DFT results

Compound; Symmetry; Functional; Result
PbMgTa2O6; R3; PBEsol; "mass per unit volume 9.32 g/cm^3; D(E_F) 0.23 per eV per atom"
TaMo2SbS6; C2/m; optB86b-vdW; "mass per unit volume 5.76 g/cm^3; signed distance to the hull of all other phases (positive above) 11 meV per atom; D(E_F) 0.03 per eV per atom"
Ni4Be3Si3; P3m1; r2SCAN; "mass per unit volume 5.29 g/cm^3; signed distance to the hull of all other phases (positive above) 9 meV per atom; cohesive energy 4.84 eV per atom; D(E_F) 0.23 per eV per atom"
CdCN2 (cadmium cyanamide); R-3m; r2SCAN+D4; "mass per unit volume 4.85 g/cm^3; signed distance to the hull of all other phases (positive above) -31 meV per atom"